r²SCAN on HSE06 geometries gives the complex formed by a F substitutional on O and a Ge substitutional on La in hexagonal La₂O₃ (charge -1, spin 1/2, on the O site with 4 La at a mean 2.39 Å, about C1 symmetry, nucleus: La with 7 O at 2.34 to 3.10 Å, 3.72 Å from the atom with the most spin) (remark: this charge is never the stable one; the isotropic part lacks core polarization) an A_iso(¹³⁹La) of 10.3 MHz and a ¹³⁹La dipolar hyperfine term A_dip (A∥ = A_iso + 2A_dip) of 3.52 MHz.